Compound, Space group, System, Functional, Remark, RPBE energy barrier for dissociative chemisorption of H2O(g) [eV], Activation barrier Ea for H2O(ads) dissociation calculated with the RPBE functional [eV], Transition-state energy ETS for dissociative adsorption of H2O with the RPBE functional [eV]
ZrMoN, P4/nmm, (001) surface, RPBE, "on (001), O next to Zr, H to N and Zr", 0.07, 0.38, 0.07